Calculations on KGaS2 (C2/c) with r²SCAN + SOC yield a spin-orbit-induced spin splitting in the valence band of 0.00 meV, a valence-band spin-splitting coefficient α of 0.00 eV Å, a CB spin splitting of 0.00 meV and a conduction band spin splitting parameter α_c of 0.00 eV Å. With r²SCAN + SOC, we obtain for Hf3Pt3Sb4 (I-43d) a spin-orbit-induced spin splitting in the valence band of 120 meV and a CB spin splitting of 0.00 meV. Calculations on RbLaSe4 (P4/nbm) with r²SCAN + SOC yield a spin-orbit-induced spin splitting in the valence band of 0.00 meV, a valence-band spin-splitting coefficient α of 0.00 eV Å, a CB spin splitting of 0.00 meV and a conduction band spin splitting parameter α_c of 0.00 eV Å. With r²SCAN + SOC, we obtain for K2Ni3Se4 (Fddd) a spin-orbit-induced spin splitting in the valence band of 0.00 meV, a valence-band spin-splitting coefficient α of 0.00 eV Å, a CB spin splitting of 0.00 meV and a conduction band spin splitting parameter α_c of 0.00 eV Å.